Simulation summary

crystal, symmetry, case, functional, result
trigonal SnMo3S2Se6, P3m1, -, HISS, computed band gap 0.00 eV
monoclinic Mg2Cd2STe3, Cm, at 1.5 GPa, DFT-r2SCAN, static dielectric constant 8.5
hexagonal La2CuZnSi2, P-6m2, -, DFT-PBEsol, "elastic constant C33 105.0 GPa; elastic constant C44 49.17 GPa; Drude plasma energy (mean over directions) 2.698 eV; Drude plasma energy (in the basal plane) 3.147 eV; resistivity times mean free path, ρλ (mean over directions) 17.47 10⁻¹⁶ Ω m²; resistivity times mean free path, ρλ (in the basal plane) 13.46 10⁻¹⁶ Ω m²"
monoclinic Mg2HfO4, C2/m, -2.25% biaxial strain in the (100) plane, SevenNet-l3i5 (machine-learned potential), "energy relative to the unstrained cell 10.04 meV/atom; mean in-plane stress, positive in tension -5.499 GPa"
Si4GeC3, P-43m, -, OFR2, density of states within about 0.4 eV of the Fermi level 0.155 states/eV per atom; energy of mixing from SiC and SiGe in the F-43m structure 384.8 meV/atom
tetragonal AgIrZn2, I-4m2, -, PET-OMat-S (machine-learned potential), volume 15.1 Å³/atom
trigonal Be2CdZnTe4, P3m1, -, DFT-HSE06, computed smallest direct gap 2.284 eV
ScSb2O4Cl, P4/mmm, -, DFT-PBEsol, electron effective mass 0.25 m_e